DFT results

We ran RPBE on in-plane S diffusion along the coincidence interface between Rh(111) and Si-terminated 3C-SiC(111) (4:3 surface unit cells, twist angle 30°, in-plane strain in SiC of 0.7% and 0.7%) (remark: the same calculation in r2SCAN missed its lab check; an idealized interface) and found that its energy difference between substitutional S and the most stable state of S there is 0.00 eV, its energy difference between the substitutional S–vacancy pair on Rh sites and the most stable state of S there is 0.85 eV and its relative stability of the S interstitial/interstitialcy (energy above the lowest-energy S state there) is 0.49 eV.
We ran DFT-PBEsol on S diffusion along the coincidence interface between Rh (111) and the Al-terminated (0001) face of α-Al2O3 (3:1 surface unit cells, twist angle 30°, in-plane strain in Al2O3 of -2.2% and -2.2%) (remark: the same calculation in r2SCAN missed its lab check; an idealized interface; the cell's two interfaces act on each other across the thin layer) and found that its energy difference between substitutional S and the most stable state of S there is 0.00 eV, its energy difference between the substitutional S–vacancy pair on Rh sites and the most stable state of S there is 0.55 eV and its relative stability of the S interstitial/interstitialcy (energy above the lowest-energy S state there) is 1.61 eV.
We ran RPBE on S diffusion along the Σ3(112)[1-10] symmetric tilt GB in bcc Mo (remark: the same calculation in r2SCAN missed its lab check) and found that its energy difference between substitutional S and the most stable state of S there is 0.00 eV and its relative stability of the S interstitial/interstitialcy (energy above the lowest-energy S state there) is 0.87 eV.
When S diffusion along the (11-24)[1-100] symmetric tilt grain boundary in hcp Ru is calculated with DFT-PBEsol (remark: the same calculation in r2SCAN missed its lab check), the energy difference between substitutional S and the most stable state of S there is 0.14 eV, the energy difference between the substitutional S–vacancy pair on Ru sites and the most stable state of S there is 1.39 eV and the relative stability of the S interstitial/interstitialcy (energy above the lowest-energy S state there) is 0.00 eV.